At the RPBE ΔSCF on r²SCAN+rVV10 geometries level, a surface Pt atom (bonded to 2 H and 9 Pt; 0.1 Å above the adsorbate-free surface's top heavy atom; one of 3 alike) beside reacted trisilylamine (split into H3NSi3 (on Pt) and 6 × H (on Pt)) on clean Pt(111) surface (coverage 0.94 per nm²) (remark: its lab check passed, but had no case like this; other products may be lower) shows a core-level Pt 4f7/2 binding energy (from the Fermi level, calibrated to one measured line) of 71.31 eV and a core-level Pt 4f7/2 binding-energy shift (relative to the substrate's own line) of 0.25 eV.